Simulation summary

lanthanum rhodium oxide LaRh2O6 (P-31m, No. 162) by r2SCAN meta-GGA → energy offset ΔE to the next same-spin valence band 0.00 eV
V2MoPd (P4/nmm) by r2SCAN meta-GGA → atomic volume 14.3 A^3/atom
magnesium ruthenium germanide MgRu2Ge2 (P4/mbm, No. 127) by r2SCAN meta-GGA → interband contribution to ε2 at 3 eV 10, interband contribution to ε2 at 5 eV 12
MoPt4Cu (C2/m) by r2SCAN meta-GGA → Mo 4d PDOS at EF (states/eV/Mo atom) 1.06, Pt 5d PDOS at EF (states/eV/Pt atom) 0.52, Cu 3d PDOS at EF (states/eV/Cu atom) 0.30
Y3As2P (P-3m1, No. 164) by r2SCAN meta-GGA → computed VBM–CBM gap 0.00 eV
Mn2NiZn9 (P-1) by r2SCAN meta-GGA → NN Zn–Zn separation 2.58 Å, shortest Ni–Zn distance 2.59 Å, shortest Mn–Zn distance 2.60 Å
intermetallic Pd12InBi3 (P4/mmm, No. 123) by r2SCAN meta-GGA → DOS at the Fermi level (SOC included) 0.45 per eV per atom
lanthanum cobalt chromium oxide La2CoCrO6 (R-3, No. 148) by r2SCAN+U shifted to the HSE06 gap → direct-transition absorption onset at α = 1 × 10⁴ cm⁻¹ 3.17 eV, computed onset energy in excess of the band gap Eg 0.16 eV, direct-transition absorption onset at α = 10 × 10⁴ cm⁻¹ 3.55 eV, 589 nm absorption coefficient due to k-conserving transitions 0.00 per μm, ideal solar cell efficiency for a 0.5 μm thick absorber with direct absorption only 3.0 %
cesium plutonium chloride Cs2PuCl6 (Fm-3m, No. 225) by r2SCAN+U → spontaneous magnetization 0.15 T
Mn5Co6Si (Immm) by r2SCAN meta-GGA → ρλ figure of merit along the worst transport axis 21.8 ×10⁻¹⁶ Ω m², current spin polarisation P 100 %
Zn3Ti2O7 (Cmc21) by HSE06 hybrid DFT → computed VBM–CBM gap 4.25 eV
Ba3Au8Bi3 (C2/m) by r2SCAN+rVV10 → density of states at the Fermi energy 0.34 per eV per atom